Simulation summary

We ran HSE on ZnBeSe₂ in I4̄2d, #122 and found that its formation energy is -0.9 eV/atom.
We ran r²SCAN on KBaB₆Se in C222₁, #20 and found that its density is 3.70 g/cm³ and its cohesive energy is 5.39 eV/atom.
When the (010) surface of BaAu2SnSe4 in Pban is calculated with r²SCAN, the surface energy is 0.1 J/m2.
We ran r²SCAN on Al4GeO8 in F-43m and found that its volume is 10 Å³/atom.
When the (0001) surface of NaAcS2 in R-3m is calculated with r2SCAN+rVV10, the surface energy is 0.5 J/m2.
When CeNiSb in P6₃/mmc, #194 is calculated with r²SCAN, the largest atomic moment is 1.02 μB, the magnetisation is 0.18 T, the size of the spin polarisation at Fermi level is 69 % and the lead of parallel spins over the best other order is 4.7 meV per magnetic atom.
When Na₅In₄I₉ in I4/mmm, #139 is calculated with r2SCAN+rVV10, the net magnetic moment is 0.0 μB/atom.
When CuGeAsS in R3m, #160 is calculated with r²SCAN, the volume is 20 Å³/atom.
When Bi2PtO4 in P4/ncc is calculated with HSE06 with spin-orbit coupling, the calculated band gap is 0.2 eV.
We ran r²SCAN on CaLaPd₆B in F4̄3m, #216 and found that its net magnetic moment is 0.0 μB/atom.
When LaAuI₂ in C2/m, #12 is calculated with r2SCAN+rVV10, the volume is 33 Å³/atom.
We ran r²SCAN on Zr₂Ta₂SnC₃Sb in P3m1, #156 and found that its volume is 16 Å³/atom.
We ran r²SCAN on a Sr₂MgHfO₅(100) slab in Ima2, #46 and found that its surface energy is 1.0 J/m2.
We ran r²SCAN on Hg₂CdZnS₄ in P4̄, #81 and found that its density is 6.10 g/cm³, its energy above competing phases is 25 meV/atom and its cohesive energy is 2.45 eV/atom.
We ran r²SCAN on Be2P2O7 in Pnma and found that its electronic permittivity by r2SCAN is 2.44.
When Ti₆Ta₃Au₄C₆ in R3̄m, #166 is calculated with r²SCAN, the formation energy is -0.8 eV/atom.